| Crystal | Space group | System | Theory | Remark | Result |
|---|---|---|---|---|---|
| Ga4CaO7 | C2/c | - | DFT (r2SCAN) | - | lattice parameter a 13.15 Å; b-axis lattice constant 9.147 Å; length of lattice vector c 5.636 Å; ρ 4.367 g/cm³; average nearest-neighbor distance 1.873 Å; β (conventional cell) 104.8 ° |
| Pd4CeCa3 | P4/mmm | - | WC | - | mean density of states in a window of roughly ±0.2 eV centred on EF 1.166 states/eV per atom; spin polarization ratio near the Fermi energy 48.30 %; largest single-site spin moment (m_max) 0.475 μB |
| Co4Ge | C2/c | ferromagnetic | DFT-PBEsol | - | net magnetic moment μ 0.96 Bohr magnetons per atom |
| Ru3Ga | Pm-3m | - | AM05+SOC | - | mean density of states in a window of roughly ±0.2 eV centred on EF 1.500 states/eV per atom |
| Ga4Fe3Mn | P4/mmm | - | DFT-PBEsol | - | elastic modulus C44 127.7 GPa; ν (Hill average) 0.299; polycrystalline P-wave velocity 5.833 km s⁻¹; polycrystalline transverse sound velocity 3.125 km s⁻¹; θD^el 455.9 K |
| Zn4AuCuPt2La2 | P-4m2 | uniaxially strained by +0.75% along [110] | DFT (r2SCAN) | - | average strain perpendicular to the loading direction -0.368 % |
| TiNi4Zn2Ge | Immm | - | r²SCAN+rVV10 | - | heat of formation -0.31 eV per atom |
| Sc2IrCo | P4/mmm | - | N12 | - | calculated electronic band gap 0.00 eV |
| HfZr2Ni4As4 | Pm | - | PBEsol+DMFT | - | largest persistent d-electron local moment in the paramagnet 0.036 μB; max. d-shell μ_inst 0.999 μB; mass enhancement m*/m 1.150 |
| PbTl2F2I4 | I4/mmm | - | DFT (LDA) | doubtful: the gap is so narrow that the bands may be inverted | electron effective mass 0.32 m0 |
| AuZr3 | P4/mmm | - | OFR2 | - | heat of formation -0.32 eV per atom |
| Ni2Pt2W | C2/m | - | PBEsol+DMFT | - | largest persistent d-electron local moment in the paramagnet 0.101 μB; max. d-shell μ_inst 1.035 μB; mass enhancement m*/m 1.244 |